Sr6MgCu (Amm2, No. 38) / DFT-r2SCAN / ΔEf: 0.04 eV per atom